Calculated properties

Within r2SCAN, ordered Mg0.5HgZn0.5BeS3 in Cm, #8 is found to have an electron effective mass of 0.25 m₀.
Zn5S4Te in I-4 was studied in r2SCAN, where its static dielectric constant ε0 equals 9.2.
AuIn2 in Fm-3m (-0.8% uniaxial strain along [111]) was studied in HISS, where its calculated energy gap equals 0.00 eV. When unstrained AuIn2 (Fm-3m) is measured, the band gap is 0 eV (a metal, no gap).
PdNi2AgCu2 in Cmmm was studied in HSE06, where its density of states within about 0.2 eV of the Fermi energy equals 0.257 states/eV per atom, its spin polarization near the Fermi level equals -7.41 % and its max. atomic spin moment ms equals 0.973 Bohr magnetons.
PbBi2TiO6 in R3, #146 was studied in r2SCAN, where its volume per atom equals 15.1 Å3/atom.
Within PBEsol, LaPtNi in Imma, #74 is found to have a heat of formation of -0.74 eV/atom.
Within PET-OMat-S (machine-learned potential), In2Al2N3Sb in Pm, #6 is found to have a heat of formation of -0.26 eV/atom.
Within TPSSh, Cu2HgSiSeS2Te in Cm is found to have a calculated smallest direct gap of 1.036 eV.
Within r2SCAN, ordered Mg0.5Zn0.5O in I41/amd, #141 (-2.25% biaxial strain in the (001) plane) is found to have a volume per atom of 9.3 Å3/atom.
Within AM05, Au2CdSnSeSTe2 in Cm, #8 is found to have a calculated energy gap of 0.00 eV.
Within SCAN, TaSi2 in Fddd, #70 (+2.25% shear strain between [100] and [001]) is found to have a density of states within about 0.2 eV of the Fermi energy of 0.248 states/eV per atom.
Within r²SCAN+SOC, Sr2IrCuC in P4/mmm, #123 is found to have a heat of formation of -0.15 eV/atom.